DFT results

| formula | space group | system | functional | result |
|---|---|---|---|---|
| tetragonal Zr$_3$SiO$_8$ | I$\bar{4}$2m | constrained to the Zr$_3$GeO$_8$ lattice | HSE06 hybrid DFT | calculated band gap 5.6 eV |
| tetragonal Au$_2$BaB$_2$ | I4/mmm | - | MACE-MPA-0 (machine-learned potential) | bulk elastic modulus 49 GPa |
| tetragonal Cu$_3$Au$_2$ | I4/mmm | - | r2SCAN meta-GGA | formation enthalpy 0.0 eV per atom |
| Mg2PtRhCu4 | I4/mmm | - | HSE06 hybrid DFT | average volume per atom 14 Å³/atom |